Simulation summary

[HSE06 hybrid DFT] interstitial O defect in the near-interface region of a SiO2/4H-SiC(11-20) stack, z = 0.8 Å into a-SiO2 (z = 0 at interface 1), nearest bonded atoms 2 Si at q = 0 and 2 Si at q = -2 (remark: one site in one model; a metastable level; includes a wider rearrangement of the stack; its rebonding leaves an atom further out short of a bond; the defect moves or rebonds away from this site; not converged with the cell's size; its depth differs with its charge; this method missed its lab check; includes rebonding): vertical -1-to--2 level measured from the valence band maximum of 4H-SiC = 2.61 eV, reorganisation energy released in charge state -2 after vertical charge transition from -1 = 0.59 eV, mass-weighted displacement ΔQ between charge states -1 and -2 = 20.7 amu^½ Å
[HSE06 hybrid DFT] interstitial C defect in the near-interface region of an Al2O3/4H-SiC(0001) stack, 1.7 Å deep in a-Al2O3 on C-face 4H-SiC (000-1), interface 2, bonded to 1 Al and 2 O in charge state 0, to 2 Al and 1 O in charge state -4 (remark: one site in one model; includes a wider rearrangement of the stack; its rebonding leaves an atom further out short of a bond; involves a charge that breaks a bond of the interface's own; the defect moves or rebonds away from this site; not converged with the cell's size; this method missed its lab check; includes rebonding): vertical -1-to--2 level measured from the valence band maximum of 4H-SiC = 2.60 eV, reorganisation energy released in charge state -2 after vertical charge transition from -1 = 1.47 eV, mass-weighted displacement ΔQ between charge states -1 and -2 = 16.3 amu^½ Å